First-principles data

At the HISS level, rhenium at the hafnium position in baddeleyite-type HfO₂ (μ_tot(q = +2) = 1 μB, μ_tot(q = +1) = 2 μB) (remark: such values missed their lab check) shows a vertical photoluminescence energy for electron capture at charge +2 of 3.37 eV and a vertical optical transition energy for electron ionization at q = +1 of 5.50 eV.
According to DD-r2SCAN, the silicon vacancy in beta-SiC (μ_tot(q = +1) = 1 μB, μ_tot(q = 0) = 0 μB) (remark: the same atoms are lower as another defect; may be a broken-symmetry spin state; the spin is unsure; such values missed their lab check) has a vertical photoluminescence energy for electron capture at charge +1 of 2.30 eV and a vertical optical ionization energy, hole to the valence band, initial charge state +1 of 0.30 eV.
According to HSE06, a complex of the nitrogen vacancy and germanium at the silicon position in beta-Si₃N₄ (space group P6₃/m, #176) (N site with Si coordination number 3 and average bond distance 1.74 Å, supercell moment 0 μB for charge -1, 1 μB for charge -2, metastable atomic arrangement for charge -1) (remark: such energies were too low in their lab check) has a vertical photoluminescence energy for electron capture at charge -1 of 0.13 eV, a vertical optical transition energy for electron ionization at q = -2 of 2.09 eV, a classical (Franck-Condon) emission energy for radiative hole capture at charge -2 of 3.68 eV and a vertical optical ionization energy, hole to the valence band, initial charge state -1 of 5.63 eV.
At the r2SCAN level, an oxygen interstitial in bixbyite In₂O₃ (space group Ia3̄, #206) (μ_tot(q = -1) = 1 μB, μ_tot(q = -2) = 0 μB) (remark: one charge is never the lowest (negative U); the host also self-traps holes; such energies were too low in their lab check) shows a classical (Franck-Condon) emission energy for radiative hole capture at charge -2 of 0.67 eV.
At the r2SCAN level, a complex of hydrogen at an interstitial site and germanium at the gallium position in wurtzite GaN (total spin moment of 1 μB in the +1 charge state and 0 μB in the 0 charge state, with a metastable structure in the +1 charge state) (remark: one charge is never the lowest (negative U); the pair isn't bound at some charges; such energies were too low in their lab check) shows a vertical photoluminescence energy for electron capture at charge +1 of 0.47 eV and a vertical optical ionization energy, hole to the valence band, initial charge state +1 of 1.89 eV.
At the HSE06 level, substitutional bismuth in Si-I (μ_tot(q = +1) = 0 μB, μ_tot(q = 0) = 1 μB) (remark: depends on the cell's size; such energies were too low in their lab check) shows a classical (Franck-Condon) emission energy for radiative hole capture at charge 0 of 1.10 eV and a vertical optical ionization energy, hole to the valence band, initial charge state +1 of 1.12 eV.
At the r2SCAN level, a complex of tin at the silicon position and magnesium at the silicon position in alpha-quartz SiO₂ (total spin moment of 1 μB in the -1 charge state and 0 μB in the -2 charge state, with a metastable structure in the -2 charge state) (remark: such energies were too low in their lab check) shows a vertical photoluminescence energy for electron capture at charge -1 of 2.54 eV, a vertical optical transition energy for electron ionization at q = -2 of 4.90 eV, a classical (Franck-Condon) emission energy for radiative hole capture at charge -2 of 1.71 eV and a vertical optical ionization energy, hole to the valence band, initial charge state -1 of 4.06 eV.
At the HSE06 level, tungsten at the gallium position in beta-Ga₂O₃ (Ga site surrounded by 6 O atoms averaging 2.00 Å away, m_tot(q = +3) = 0 μB, m_tot(q = +2) = 1 μB) (remark: such energies were too low in their lab check) shows a vertical photoluminescence energy for electron capture at charge +3 of 1.12 eV and a vertical optical transition energy for electron ionization at q = +2 of 3.36 eV.
According to HISS, P on Ga's site in zinc-blende GaAs (space group F-43m) (net spin 1 μB at charge +1 and 0 μB at charge 0, in a metastable form at charge 0) (remark: the same atoms are lower as another defect; such values missed their lab check) has a vertical photoluminescence energy for electron capture at charge +1 of 0.34 eV, a vertical optical transition energy for electron ionization at q = 0 of 0.64 eV, a classical (Franck-Condon) emission energy for radiative hole capture at charge 0 of 1.08 eV and a vertical optical ionization energy, hole to the valence band, initial charge state +1 of 1.37 eV.
According to DD-r2SCAN, Rh on Zr's site in monoclinic ZrO2 (space group P21/c) (net spin 1 μB at charge 0 and 0 μB at charge -1) (remark: the host also self-traps holes; such values missed their lab check) has a classical (Franck-Condon) emission energy for radiative hole capture at charge -1 of 1.36 eV and a vertical optical ionization energy, hole to the valence band, initial charge state 0 of 3.02 eV.
At the HSE06 level, B on Ge's site next to a vacancy of Si in zinc-blende SiGe (space group F-43m) (an ordered alloy, net spin 0 μB at charge +1 and 1 μB at charge 0) (remark: such energies were too low in their lab check) shows a vertical photoluminescence energy for electron capture at charge +1 of 0.83 eV, a vertical optical transition energy for electron ionization at q = 0 of 1.09 eV and a vertical optical ionization energy, hole to the valence band, initial charge state +1 of 0.26 eV.